Calculations on the reaction N-H* + SnMe(NMe2)3 → N-SnMe(NMe2)2* + HNMe2 (first ligand exchange) on β-Si3N4(0001) (NH2: 6.0/nm², NH: 6.0/nm²) (periodic cell with a 1.50 nm² cross section) with HSE06-D3(BJ)//r2SCAN+rVV10 (remark: not checked against measurements) yield an initial-state adsorption energy ΔE_ads (negative if energetically favourable) of -0.79 eV, a net energy change from isolated reactants to isolated products of -0.75 eV, a reaction energy at the best site found, after byproduct desorption and relative to the separated reactants of -0.89 eV, a ΔE (separated reactants → adsorbed products, before desorption) of -1.21 eV and an energy change on desorption of the product molecule (adsorbed → gas) of 0.46 eV.
Calculations on a pair made of a Mg substitutional on Si and a vanadium substitutional on Si in 4H-carborundum (P63mc, No. 186) (4H polytype, charge +1, Cs symmetry, local vibrational mode: the 3rd highest of 4, mostly of atoms other than the defect's Mg, in a phonon gap) with r²SCAN yield a fractional contribution to the mode kinetic energy from a C neighbour 2.15 Å away from the Mg of the defect of 0.35, a higher of the kinetic energy distribution (KED) fractions for the 2 carbon atoms 2.11 Å from the defect's magnesium of 0.13, a fraction of the mode's kinetic energy on a nearby C atom of 0.08, a mode KE fraction on one C at 2.11 Å from defect Mg (lower of 2 values) of 0.05 and a fractional contribution to the mode kinetic energy from a C neighbour 2.09 Å away from the Mg of the defect of 0.03.
With PBEsol on r2SCAN geometries, we obtain for the point defect Bi_N in TiAlN2 (I41/amd, No. 141) (ordered phase of the alloy) (remark: not checked against measurements) a dissolution energy of Bi with bulk Bi and N2 as reference states of 14.17 eV.
With r²SCAN, we obtain for Ba_Hf–F_i in baddeleyite-type hafnium(IV) oxide (charge state -3, at the O site coordinated by 3 Hf at 2.04–2.14 Å) (remark: such values missed their lab check, which had only other elements) a Hf 4f binding energy shift relative to defect-free bulk in the initial-state approximation (single atom 2.2 Å from the defect centre) of -0.64 eV, a Hf 4f binding energy shift relative to defect-free bulk in the initial-state approximation (single atom 2.4 Å from the defect centre) of -0.63 eV and a Hf 4f binding energy shift relative to defect-free bulk in the initial-state approximation (single atom 3.5 Å from the defect centre) of -0.27 eV.
Calculations on the Cu_Ru–S_Ru defect pair in elemental ruthenium (P63/mmc, No. 194) (supercell, N_sites = 96) with r²SCAN yield a Cu–S separation in the most stable configuration found of 2.99 Å.
With r²SCAN, we obtain for cleavage through a sheet of Mn on Al sites in the (10-10) plane of AlN (P63mc) (wurtzite structure, 1.62 Mn per nm² or 1 per 4 primitive cells of the plane, neutral cell, cut between atomic planes 1.79 Å apart, with Al and N outermost on both sides) a decohesion stress at 0.25 Å opening without atomic relaxation of 35.7 GPa, a decohesion stress at 0.45 Å opening without atomic relaxation of 41.7 GPa, a decohesion stress at 0.65 Å opening without atomic relaxation of 39.5 GPa, a decohesion stress at 0.9 Å opening without atomic relaxation of 32.6 GPa, a decohesion stress at 1.4 Å opening without atomic relaxation of 18.2 GPa and a decohesion stress at 2.2 Å opening without atomic relaxation of 5.84 GPa.
Calculations on the Mg_Ga centre near the interface of Al2O3-capped GaN(0001) (6.2 Å into the GaN from its (0001) gallium-face interface with Al2O3 (interface 1)) with TASK (remark: one site in one model; one charge is only metastable; the same calculation in HSE06 missed its lab check) yield a thermodynamic charge transition level ε(0/-1) referenced to the GaN valence band maximum of -0.26 eV.
Calculations on an O atom (bonded to 2 In, 1 Ga and 1 Zn at 1.96 to 2.23 Å) in In-Ga-Zn oxide (amorphous, 1:4:1 metal atomic ratio) (defect-free quenched configuration #8) with r²SCAN (remark: such values missed their lab check; a learned potential made the glass) yield a ¹⁷O quadrupolar coupling constant C_Q of 2.04 MHz and an electric-field-gradient (EFG) asymmetry η of 0.80.